DFT results

1. P-4m2 InAlP2 doped with 1.4×10^21 cm^-3 O on P sites (6.25% substitution), non-SOC calculation, ordered alloy host at its undoped r2SCAN lattice constants, periodic neutral impurity array: HSE06 on r2SCAN geometries (remark: not checked against measurements) share of the conduction band edge on O 0.5 %, spin splitting of the conduction band edge (minority minus majority) 0.038 eV